Calculated properties

KCaCO₃F (P-6m2, #187), neutral Vac_K defect, 28-atom cell, from the pure elements by SevenNet-l3i5+D3(BJ) (machine-learned potential) -> defect formation enthalpy ΔH_f 4.37 eV
ordered Si₀.₇₅Sn₀.₂₅ (P-4m2, #115), neutral Si_Sn defect, under +1.6% of biaxial strain in the (001) plane, 32-atom cell, Si-rich by DFT-PBE -> defect formation enthalpy ΔH_f 0.29 eV
ordered Ge₀.₅Si₀.₅O₂ (C222₁, #20), neutral Vac_O defect (site 1 of 2), 24-atom cell, from the pure elements by DFT-PBEsol -> defect formation enthalpy ΔH_f 3.83 eV
ordered Cd₀.₄Zn₀.₆Se₀.₂Te₀.₈ (Cm, #8), neutral Zn_Cd defect (next to 3 Se and 1 Te), 30-atom cell, from the pure elements by PET-OMat-S (machine-learned potential) -> defect formation enthalpy ΔH_f 0.03 eV
thorium diantimonide (ThSb₂) (Cmme, #67), neutral Bᵢ defect, under +1.5% of biaxial strain in the (110) plane, 24-atom cell, Sb-rich by r²SCAN+rVV10 (remark: doubtful) -> defect formation enthalpy ΔH_f 1.48 eV
Y₂Tl₅In (I4/mmm, #139), neutral Vac_Tl defect (next to 2 In, 6 Tl and 4 Y), 32-atom cell, from the pure elements by DFT-PBEsol (remark: doubtful: it includes the strain energy of another functional's geometry) -> defect formation enthalpy ΔH_f 0.93 eV
BaBe₃O₄ (P-62c, #190), neutral Vac_Be defect (3-fold site), 64-atom cell, from the pure elements by RPBE (remark: doubtful: it includes the strain energy of another functional's geometry) -> defect formation enthalpy ΔH_f 7.52 eV
Ba₂TaSnO₆ (P4/mmm, #123), neutral Ta_Sn defect, 40-atom cell, from the pure elements by DFT-PBEsol -> defect formation enthalpy ΔH_f -3.02 eV